Calculated properties

formula  symmetry  method  density [g/cm³]  energy above competing phases [meV/atom]  cohesive energy [eV/atom]  states at Fermi level [per eV per atom]
ZrTi3Mn6Co2  P3m1  r2SCAN  6.41  47  4.23  0.56